When SnBeCu₂Se₄ (I4̄, tetragonal) is calculated with an optimally tuned hybrid with spin-orbit coupling, the calculated bandgap energy is 1.14 eV.